Computed values

With PBEsol, we obtain for neutral interstitial zinc in intermetallic La5Zn3 in P4/mmm (32-atom supercell, Zn-rich conditions) an energy of formation of 0.89 eV.